Compound	System	Functional	Remark	¹⁷O C_Q [MHz]
amorphous InGaZnO4 (a-InGaZnO4)	O atom (bonded to 1 Ga and 3 Zn; 2.94 Å from the defect) at an O vacancy (charge 0; the missing O was bonded to 3 In and 1 Zn; nearest metals Zn at 1.6 Å, In at 2.0 Å, In at 2.3 Å, In at 2.5 Å and Zn at 3.0 Å)	HSE06 on r2SCAN geometries	such values missed their lab check; a learned potential made the glass	2.27